Simulation summary

Task: estimate the LAK ΔSCF on r2SCAN geometries result for a Ga atom (neighbours O at 1.83, 1.84, 1.84 and 1.91 Å; nearest metal Zn at 3.03 Å; 2.52 Å from the defect) at interstitial H (charge +1; as a hydroxyl; nearest metals Zn at 2.2 Å, Ga at 2.5 Å, Ga at 2.8 Å, Zn at 2.8 Å and In at 3.0 Å) in In-Ga-Zn oxide (amorphous, 3:1:2 metal atomic ratio) (remark: not checked against measurements; a learned potential made the glass; without the cell's charged background, about 0.2 eV higher per unit of positive charge).
Answer: Ga 2p XPS binding energy shift vs. the mean over Ga atoms in the defect-free film 0.22 eV

Q: What does scalar-relativistic r2SCAN give for a pair of neutral Ca and Ru atoms in vacuum (lowest electronic state found, spin-unrestricted)?
A: The number of unpaired electrons (nα − nβ) at r = 0.25 Å is 2, the number of unpaired electrons (nα − nβ) at r = 0.3 Å is 2, the number of unpaired electrons (nα − nβ) at r = 0.35 Å is 4, the number of unpaired electrons (nα − nβ) at r = 0.4 Å is 2, the number of unpaired electrons (nα − nβ) at r = 0.45 Å is 0.00 and the number of unpaired electrons (nα − nβ) at r = 0.5 Å is 0.00.

Q: What does HSE06 on r2SCAN+rVV10 geometries give for La-doped layered hexagonal Al₀.₆₇Sc₀.₃₃N (16.7% of cation sites, layers held flat) (clamped to the wurtzite phase's (0001) plane at -2% biaxial strain, one quasi-random Al24Sc16La8N48 cell) (remark: this method missed its lab check)?
A: The theoretical bandgap (counting any defect levels) is 2.54 eV.

Q: What does HSE06 hybrid DFT give for N on As's site next to a vacancy of Ga in zinc-blende GaAs (F-43m) (charge -1, spin 1, about Cs symmetry, nucleus: As with 4 Ga at 2.45 to 2.49 Å, 4.09 Å from the atom with the most spin, mean of 2 alike)?
A: The eQV_zz/h at the ⁷⁵As nucleus is 14.3 MHz, the η is 0.44, the N↑ − N↓ in the atom's Voronoi cell is 0.041 electrons, the integrated s spin density inside the atomic PAW sphere is 0.002 electrons and the Np↑ − Np↓ in the atom's PAW sphere is 0.023 electrons.

Q: What does r2SCAN+rVV10 give for the reaction O-SnBr3* + H2O → O-SnBr2(OH)* + HBr (co-reactant's ligand exchange; following O-H* + SnBr4 → O-SnBr3* + HBr; the grafted Sn is bonded to two O of the surface) on amorphous InGaZnO₄ with 6.9 OH/nm² (1.16 nm² cell) (remark: this method missed its lab check on barriers; a lower path may exist; one patch of a glass that a learned potential made; the barrier may be largely the molecule's release from another site; the saddle may be that of another motion)?
A: The forward reaction barrier from the adsorbed state is 1.73 eV, the ETS − E(separated reactants) is 0.64 eV, the ΔE‡_rev (referenced to an intermediate) is 0.35 eV and the energetic span δE, max(Ej − Ei) with state j after state i, desorption included is 2.13 eV.

Q: What does ωB97M-V/C-PCM//B3LYP-D4 give for Si–O bond cleavage in Si(OH)₃-OSiH₃ (SiO₂ cluster model) by OH⁻ and N(CH₃)₄⁺ in aqueous solution (3 further explicit waters, etchant at 1 mol/L, its parts already together, associative path) (remark: this method missed its lab check)?
A: The G_rel of the reactant complex (RC) at 25 °C, with the infinitely separated reactants set to zero is -29.4 kJ mol⁻¹, the Gibbs free energy change at 25 °C from the separated reactants to transition state 1 (Si-O bond-forming step) is 21.4 kJ mol⁻¹, the G_rel of the intermediate (adduct, 25 °C, separated reactants as reference) is -5.7 kJ mol⁻¹, the relative free energy of TS2 at 25 °C (Si-O cleavage, separated reactants taken as zero) is 12.8 kJ mol⁻¹ and the Gibbs free energy of the product complex relative to the separated reactants at 25 °C is -33.8 kJ mol⁻¹.

Q: What does rev-vdW-DF2//r2SCAN+rVV10 give for Mo(NMe2)4 adsorbed on hydroxylated anatase TiO2(001), with 4.7 terminal OH per nm² (coverage 0.78 per nm², intact) (remark: not checked against measurements; the gap nearly closes, so it's sensitive to the cell and method; the real surface's reconstruction is left out)?
A: The Ead (negative values indicate attraction to the surface) is -0.87 eV.

Task: estimate the r2SCAN + Boltzmann transport with a constant mean free path result for YPd₂Si (No. 62) (r2SCAN structure, axes c < b < a) (remark: this method missed its lab check; the bands' parts of the mean Hall coefficient nearly cancel, so unequal scattering could change even its sign; so anisotropic that a polycrystal's value can lie far from the mean).
Answer: Hall carrier density at 295 K from the absolute value of the average Hall coefficient 2.28 ×10²² cm⁻³ and μH(295 K) per nm of mean free path 0.935 cm²/(V s)

Task: estimate the rev-vdW-DF2//r2SCAN+rVV10 result for the reaction [C2H3O2]* + Hf(MeCp)2Me2 → Me* + [C2H3O2]Hf(MeCp)2Me* (Hf(MeCp)2Me2 = dimethylbis(methylcyclopentadienyl)hafnium) at a full inhibitor layer of acetic acid (bound by AcOH + OH* → C2H3O2* + H2O; 6.7 per nm²), less one molecule per cell, on amorphous HfO₂ with 6.7 OH/nm² (1.19 nm² cell) (remark: not checked against measurements; one patch of a glass that a learned potential made).
Answer: energy of the transition state with respect to the separated reactants 0.99 eV, transition-state energy relative to the adsorbed state 1.68 eV and reaction energy from the separated reactants to the adsorbed products 0.66 eV

Q: What does scalar-relativistic ωB97M-V give for a pair of neutral Zn and Pd atoms in vacuum (lowest electronic state found, spin-unrestricted) (remark: unlike r2SCAN's)?
A: The number of unpaired electrons (nα − nβ) at r = 0.3 Å is 2.

Q: What does r2SCAN+rVV10 give for rutile TiO₂ with 1 Ti replaced by Al and 1 O by F in a supercell of 8 formula units (lowest arrangement found, (001) film at +2% biaxial strain, space group Cm, the ideal rutile cell's axes a ≤ b) (remark: not checked against measurements; the cell is polar, so this may be a frozen ferroelectric's response; undoped rutile TiO2 comes out much too soft; includes local shifts around the defects)?
A: The point-charge polarization with formal ionic charges is 9.8 μC/cm².

Q: What does HSE06-D3(BJ)//r2SCAN+rVV10 give for the reaction O-H* + RuCp2 → O-Ru(C5H5)* + CpH (RuCp2 = bis(cyclopentadienyl)ruthenium) at a full inhibitor layer of acetic acid (bound by AcOH + OH* → C2H3O2* + H2O; 3.4 per nm²), less one molecule per cell, on amorphous SiO₂ with 4.1 OH/nm² (1.45 nm² cell) (remark: not checked against measurements; one patch of a glass that a learned potential made; the slab has a lower form)?
A: The energy of the transition state with respect to the separated reactants is 1.78 eV, the transition-state energy relative to the adsorbed state is 2.47 eV, the ΔE‡ shift of the TS level by the inhibitor (inhibited − uninhibited, best site on each) is 1.01 eV, the reaction energy from the separated reactants to the adsorbed products is 0.86 eV and the ΔEr for non-interacting reactants going to non-interacting products is 2.00 eV.

Task: estimate the r2SCAN meta-GGA result for an O atom (bonded to 2 In, 1 Ga and 1 Zn; 3.98 Å from the defect) at interstitial H (charge -1; as H on metal; nearest metals In at 1.9 Å, In at 2.0 Å, Zn at 3.1 Å, Zn at 3.2 Å and In at 3.3 Å) in In-Ga-Zn oxide (amorphous, 2:1:2 metal atomic ratio) (remark: not checked against measurements; a learned potential made the glass; the structure isn't a minimum in HSE06; usually not the lowest form at this charge; without the cell's charged background, about 0.2 eV higher per unit of positive charge; with the core hole its sign may differ).
Answer: O 1s BE shift (initial state only) vs. mean O BE of the defect-free film 0.23 eV and change in the atom's initial-state O 1s binding energy on introducing the defect -0.23 eV

Q: What does r2SCAN on HSE06 geometries give for Au on Si's site next to interstitial H in diamond cubic Si (Fd-3m) (charge 0, spin 1, about Cs symmetry, nucleus: Si with 4 Si at 2.36 Å, 5.97 Å from the atom with the most spin, mean of 2 alike) (remark: the ground state is unsure)?
A: The N↑ − N↓ in the atom's Voronoi cell is 0.036 electrons.

Q: What does r2SCAN+rVV10 give for initially bare rutile SnO2(110), after adsorbing 7.0 HCl per nm² (1.29 nm² cell) (remark: a rebuilt layer, which a real surface needn't reach; sensitive to the slab's thickness)?
A: The highest occupied energy level in the top half of the slab with respect to vacuum is -7.44 eV and the lowest unoccupied state in the upper half of the slab, referenced to the vacuum level is -5.91 eV.

Q: What does RPBE//rev-vdW-DF2 give for Al(CH3)3 adsorbed on Al-terminated θ-CuAl2(001) precovered with 5.5 Cl per nm² (1.46 nm² cell) (remark: the same calculation in rev-vdW-DF2 missed its lab check on clean surfaces; the surface itself rearranges; the layer rearranges into a higher form than its reference, and a lower one may exist)?
A: The adsorption energy, with more negative values meaning stronger binding is 0.06 eV.

Task: estimate the harmonic transition-state theory on optB88-vdW//rev-vdW-DF2 result for the reaction HCHO* → HCO* + H* on N/Ti-terminated TiN(100) (remark: the same calculation in rev-vdW-DF2 missed its lab check on barriers).
Answer: log10 kf(200 °C) in s⁻¹ 0.7, log10 kf(300 °C) in s⁻¹ 2.8, log10 kf(400 °C) in s⁻¹ 4.4, log₁₀(k_−1/s⁻¹), reverse step, per site with θ = 1 for each reacting adsorbate, T = 300 °C 11.2 and log10 of the reactive uptake coefficient per gas-surface collision at T = 300 °C -2.5

Task: estimate the rev-vdW-DF2 with HSE06 band edges result for C at the As position in AlAs (with the pure elements as reservoirs) (remark: not checked against measurements).
Answer: formation energy with the Fermi level at midgap 1.58 eV and most stable charge state with the Fermi level at midgap -1 e

Task: estimate the r2SCAN+rVV10 result for the reaction BH2* → BH* + H* (decomposition of an adsorbed fragment; the group's H moves to a surface C atom that is bonded to its site) at two bonded surface atoms (Si-BH2 and bare C) on otherwise H-covered 4H-SiC(112̄0) (1.07 nm² cell) (remark: other bonds change too; the surface rearranged as it relaxed).
Answer: transition-state Bader charge of the reacting C atom -2.23 e, transition-state Bader charge of the reacting B atom 0.50 e and transition-state Bader charge of the reacting H atom -0.27 e

Q: What does ωB97M-V//r2SCAN+rVV10 give for Zr(NMe2)4 adsorbed on amorphous Al2O3 with 7.2 OH per nm² (coverage 0.45 per nm², intact) (remark: not checked against measurements; one small patch, and a learned potential made the glass; the surface is metastable, as it has a lower form; at best metastable, as a reacted form is lower in r2SCAN+rVV10)?
A: The Ead (negative values indicate attraction to the surface) is -2.24 eV.

Q: What does ωB97X-D3(BJ) give for gaseous CaCl2⁻ (doublet, anion of: calcium dichloride)?
A: The zero-point vibrational energy is 0.044 eV.

Task: estimate the CCSD(T)//ωB97X-D3(BJ) result for the gas-phase ion-pair formation e⁻ + SiEtF3 → SiEtF2⁺ + F⁻ + e⁻ (remark: not checked against measurements).
Answer: thermochemical threshold at 0 K 11.25 eV

Q: What does r2SCAN meta-GGA give for Ge at the Si position in β-Si₃N₄ (No. 176) (charge -2, Ge relaxed off the site, like an interstitial beside a vacancy)?
A: The minimum principal value of the onsite force-constant tensor Φii of the germanium atom is 13.0 eV/Å², the on-site force constant of Ge along the intermediate principal axis is 13.3 eV/Å² and the on-site force constant of Ge along the stiffest direction is 23.3 eV/Å².

Task: estimate the DFT (PBEsol) result for rock salt Al0.67Sc0.33N with compensating vacancies on 2.08% of the cation sites and compensating vacancies on 2.08% of the N sites (stress-free, one quasi-random Al31Sc16N47 cell) (remark: the same calculation in r2SCAN+rVV10 missed its lab check).
Answer: energy above the wurtzite phase -6.7 meV per formula unit